DFT results

Within SevenNet-l3i5 (machine-learned potential), Zn2AlNO2 [Cmc21] is found to have a Hill shear modulus of 57.81 GPa, an isotropic Young's modulus in the Voigt–Reuss–Hill (VRH) scheme of 152.6 GPa, a ν (Hill average) of 0.320, a polycrystalline longitudinal sound velocity of 6.753 km s⁻¹, a S-wave velocity of the polycrystalline material of 3.474 km s⁻¹ and a Debye temperature from elastic wave velocities of 509.2 K.
sodium manganese trichloride [R-3, rhombohedral] ((11-20) plane strained biaxially by +3%) was studied in LMBJ, where its largest on-site spin moment equals 4.511 μB.
RbKCd2As2 [P-3m1, trigonal] (cell parameters taken from RbKCd2P2) was studied in HSE12, where its calculated energy gap equals 1.0 eV.
Ga2NAs [R3m, rhombohedral] (under 12 GPa pressure) was studied in DFT (PBEsol), where its ab-plane electron-phonon resistivity at 300 K equals 44.18 uOhm cm, its ρ_c (phonon-limited, 300 K) equals 80.86 uOhm cm, its electron-phonon coupling constant λ equals 0.381 and its 300 K electron mean free path equals 7.729 nm.